DFT results

Compound, Case, Theory, Remark, Result
a Si dangling bond (backed by three N) near the interface of Si3N4 on GaN(1-100), 5.0 Å into the amorphous Si3N4 from interface 2, HISS, one site in one model; a metastable level in HSE06; the same calculation in HSE06 missed its lab check, (+1/0) charge transition level above the VBM of GaN 3.88 eV; (0/-1) charge transition level above the VBM of GaN 3.82 eV
O vacancy with 2 N in place of 2 O beside it near the interface of Al2SiO5 on GaN(0001), "interface 1, GaN (0001) (Ga face)/amorphous Al2SiO5, d = 0.8 Å into the Al2SiO5", HISS, one site in one model; a metastable level in HSE06; involves a charge at which two N have bonded as N2 or its anion; the defect moves or rebonds away from this site; includes a wider rearrangement of the stack; an unsure charge correction; its depth differs with its charge; the same calculation in HSE06 missed its lab check, (+2/+1) charge transition level above the VBM of GaN 2.50 eV
interstitial hydrogen close to the interface between HfO2 and GaN(0001), "HfO2 on N-face GaN(000-1), interface 2, 0.1 Å deep in the GaN, 1 N neighbours for q = +1, 2 Hf for q = -1", r²SCAN, "one site in one model; one charge is only metastable; the H stays a proton, with its electrons on the stack's own atoms; the same calculation in HSE06 missed its lab check", (+1/0) charge transition level above the VBM of GaN 3.16 eV
Al2O3/GaN(0001) interface with a nearby nitrogen vacancy, "Al2O3/GaN interface 2, nitrogen-polar (000-1) orientation of the GaN, 0.9 Å into the GaN", TASK, one site in one model; one charge is only metastable; the same calculation in HSE06 missed its lab check, (0/-1) charge transition level above the VBM of GaN 3.54 eV